| crystal | case | theory | remark | E_rem, lowest value among the sites found, any ligands sourced from the surface [eV] |
|---|---|---|---|---|
| clean p(2×2)-reconstructed Si(100) surface with asymmetric (buckled) dimers after uptake of 5.1 HCl/nm² | removal of one surface atom as SiCl2(g), 1.18 nm^2 surface supercell | rev-vdW-DF2//r2SCAN+rVV10 | not checked against measurements; a rebuilt layer, which a real surface needn't reach; an upper bound | 3.05 |